Calculated properties

crystal, space group, system, experimental value, functional, result
trigonal Mg2N2Sr, P-3m1, (20-21) surface, -, r2SCAN, E_surf 1.05 J/m²
Ba2HfO4, I4/mmm, -, -, HSE06, theoretical band gap 4.85 eV
tetragonal SnTiZn2, P4/mmm, -, -, r2SCAN, heat of formation -0.21 eV/atom
Gd2Co7-type La2Ni7, -, -, "La2Ni7 (Ce2Ni7 type, P63/mmc): density 8.36 g/cm³ (X-ray density, X-ray powder diffraction)", r2SCAN, mass density 8.66 g/cm3; energy relative to the most stable decomposition products -1 meV atom⁻¹; atomization energy per atom 4.75 eV/atom; total DOS at the Fermi energy 0.66 per eV per atom